Calculated properties

CaNiSi3 (space group I4mm)
functional: PET-OMat-S (machine-learned potential)
E_f: -0.5 eV/atom

MoNi3P3W2 (space group Amm2, orthorhombic)
functional: LDA
remark: doubtful: it includes the strain energy of another functional's geometry
E_f: -0.5 eV/atom

Cu5Ni2Pt (space group I4/mmm, tetragonal)
functional: MACE-MPA-0 (machine-learned potential)
E_f: 0.0 eV/atom

BaSr3Zn2 (space group C2/m)
functional: r²SCAN+D3(BJ)-ATM
E_f: -0.1 eV/atom

Mg5In4Al (space group P4/mmm)
functional: PET-OMat-S (machine-learned potential)
E_f: -0.1 eV/atom

Ta5NbSi4 (space group P4/m)
functional: PBEsol
E_f: -0.6 eV/atom

CaMg5Pt6 (space group Cmmm, orthorhombic)
functional: PET-MAD-S 1.6 (machine-learned potential)
E_f: -0.9 eV/atom

Hf4Te3SH4Br4 (space group R3m)
functional: optPBE-vdW
E_f: -1.1 eV/atom

CdHg2S3 (space group Cmc21, orthorhombic)
functional: HSE06
E_f: -0.4 eV/atom

Co5Rh3 (space group P2/m, monoclinic)
functional: PBEsol
E_f: 0.1 eV/atom

Fr4Li3NaTe4 (space group I-42m, tetragonal)
functional: r²SCAN
E_f: -1.2 eV/atom

AsLi2Se4Tl (space group I-42m, tetragonal)
functional: AM05
E_f: -0.5 eV/atom